DFT results

La3Al4Sn2 (P-62m) by r2SCAN → shear modulus G 35.6 GPa, elastic modulus (E) 89.8 GPa, Poisson ratio 0.26, density ρ 5.53 g/cc, bulk modulus (K) 63.1 GPa, elastic anisotropy (universal index) 0.77
CaPd3Sb (Imma), 121Sb Mössbauer spectrum by r2SCAN → chemical isomer shift of antimony with respect to InSb 1.74 mm/s, Mössbauer quadrupole coupling of antimony -5.42 mm/s, electric field gradient V_zz at Sb 12.4 ×10²¹ V/m², electric field gradient asymmetry η at the antimony nucleus 0.17